First-principles data

According to r2SCAN with HSE06's shift, amorphous In67Si15Sn10Zn8 oxide (remark: a learned potential made the glass) has an index of refraction (n) for 633 nm light of 2.017.
At the r2SCAN with HSE06's shift level, amorphous Si₀.₆₄C₀.₂₉O₀.₀₇ (2.610 g/cc) (remark: a learned potential made the glass; this method failed a lab check: refractive index) shows an index of refraction (n) for 633 nm light of 3.371.
According to r2SCAN with HSE06's shift, amorphous Zn63In37 oxide (remark: a learned potential made the glass) has an index of refraction (n) for 633 nm light of 2.157.
According to r2SCAN with HSE06's shift, amorphous In66Sn17Zn17 oxide (remark: a learned potential made the glass) has an index of refraction (n) for 633 nm light of 2.142.